According to PBEsol+DMFT, substitutional Hf on the Fe site (Hf_{Fe}) in L12 Fe3Ge (1 of 24 replaced) has a maximum PM-phase persistent d-shell moment of 1.957 μB and an instantaneous d-shell moment (maximum over sites) of 2.411 μB.

At the PBEsol+DMFT level, Cu5NiSb2 in I4/mmm shows a maximum PM-phase persistent d-shell moment of 0.113 μB, an instantaneous d-shell moment (maximum over sites) of 0.956 μB and a quasiparticle mass enhancement 1/Z of 1.173.

According to PBEsol+DMFT, tetragonal Ta2Co3Al3 in P-4m2 has a maximum PM-phase persistent d-shell moment of 0.494 μB and an instantaneous d-shell moment (maximum over sites) of 1.515 μB.

According to PBEsol+DMFT, a (111)-oriented film of MoO2 (ca. 8 Å thick, outermost oxygen exchanged for selenium) has a maximum PM-phase persistent d-shell moment of 1.829 μB and an instantaneous d-shell moment (maximum over sites) of 2.160 μB.

At the PBEsol+DMFT level, a (001)-oriented tetragonal V4AgS8 surface in I-4m2 (9.6 Å thick film) shows a maximum PM-phase persistent d-shell moment of 1.213 μB, an instantaneous d-shell moment (maximum over sites) of 2.102 μB and a quasiparticle mass enhancement 1/Z of 2.070.

At the PBEsol+DMFT level, tetragonal Fe3Co3Ni in I4mm shows a maximum PM-phase persistent d-shell moment of 2.092 μB and an instantaneous d-shell moment (maximum over sites) of 2.530 μB.

At the PBEsol+DMFT level, substitutional Fe on the Cr site (Fe_{Cr}) in cubic CrPt7 in Fm-3m (1 of 4 replaced) shows a maximum PM-phase persistent d-shell moment of 4.050 μB and an instantaneous d-shell moment (maximum over sites) of 4.183 μB.

According to PBEsol+DMFT, a (001)-oriented monoclinic Fe8Al2Si surface in C2/m (15.8 Å thick film) has a maximum PM-phase persistent d-shell moment of 2.292 μB and an instantaneous d-shell moment (maximum over sites) of 2.580 μB.